Simulation summary

AlGa3In3BN8 [Cm, #8]
functional: GGA-PBE
energy of formation: -0.18 eV per atom